Crystal, Case, Functional, Remark, q_stable at E_F = E_V(monolayer MoS2) [e], Energetically most favourable defect charge with the Fermi level at the CB edge of a single MoS2 layer [e]
S vacancy near the interface of amorphous Al2O3 on single-layer MoS2, "interface 1, 1.5 Å deep in the monolayer MoS2", r2SCAN+rVV10, one site in one model; shallow levels aren't counted; a broken-symmetry spin state, 0.00, -1
near-interface sulfur vacancy in the hBN/monolayer MoS2 heterostructure, "interface 1, 1.5 Å deep in the monolayer MoS2", HISS, one site in one model; shallow levels aren't counted; the defect moves or rebonds away from this site; includes a wider rearrangement of the stack; a broken-symmetry spin state, 1, -1